binary-encounter-Bethe (BEB) theory on Hartree-Fock orbitals with an ωB97M-V threshold predicts that gaseous AsClBr2 (name: dibromochloroarsine) (remark: not checked against measurements) has a total electron impact ionisation cross-section at 12 eV of 0.411 Å², a total electron impact ionisation cross-section at 15 eV of 2.38 Å², a total electron impact ionisation cross-section at 20 eV of 6.11 Å², a total electron impact ionisation cross-section at 30 eV of 10.6 Å², a total electron impact ionisation cross-section at 50 eV of 13.8 Å² and a total electron impact ionisation cross-section at 70 eV of 14.1 Å². HSE06 + Boltzmann transport with a constant mean free path gives BaZn$_{5}$ (Cmcm, No. 63) (r2SCAN-relaxed structure, c < b < a) (remark: the same calculation in r2SCAN missed its lab check) a n$_{H}$(295 K) from the magnitude of the mean Hall coefficient of 1.58 ×10²² cm⁻³ and a μ$_{H}$(295 K) per nm of mean free path of 2.05 cm² V⁻¹ s⁻¹. transition-state theory on rev-vdW-DF2//r2SCAN+rVV10 predicts that the reaction O-H* + SiH2(NEt2)2 → O-SiH2(NEt2)* + HNEt2 (SiH2(NEt2)2 = bis(diethylamino)silane) at a full inhibitor layer of (dimethylamino)trimethylsilane (bound by SiMe3(NMe2) + H* → SiC3H9* + C2H7N; 2.8 per nm²), less one molecule per cell, on a-SiO$_{2}$ with a surface OH coverage of 4.1 per nm² (surface cell area 1.45 nm², p = 10 Pa) (remark: not checked against measurements; one patch of a glass that a learned potential made; the slab has a lower form; with estimated vibrations) has an Arrhenius activation energy for reaction from the adsorbed state (250 °C) of 0.50 eV, a base-10 logarithm of the unimolecular rate constant from the adsorbed state in s⁻¹ at 250 °C of 6.3, a log10 of the backward rate constant (s⁻¹) at 250 °C of 3.5 and a decadic logarithm of the reaction probability per incident molecule at 250 °C of -7.5. HSE06 (partly with r2SCAN force constants) + T-matrix and Boltzmann transport gives bismuth at the carbon position in 4H-SiC (4H, hexagonal carbon site, +1 charge state, defect density 1e20 cm⁻³, electron-phonon scattering neglected, isotropic average) (remark: the same calculation in r2SCAN missed its lab check on dopants that give free carriers; the defect's scattering is probably a little low; from a small supercell, whose images affect the defect strongly) a relative reduction in κ$_{ph}$ (300 K) of 73 % and a thermal resistivity increment ΔW (300 K) of 5.8 m K/kW.